Crystal & Symmetry & Functional & Bulk modulus [GPa] \\
\hline
Zr3Al & Pm-3m & revPBE & 96 \\